Computed values

Li3Sn (space group Fm-3m) by r2SCAN → least plasma energy over polarisations 5.86 eV, share of sunlight that a flat surface absorbs 33 %, plasmonic quality −ε1/ε2 at 555 nm 0.00, reflectance at 555 nm 3 %, transmittance of daylight through a film 10 nm thick 90 %, contrast of the reflectance between polarisations at 555 nm 0 points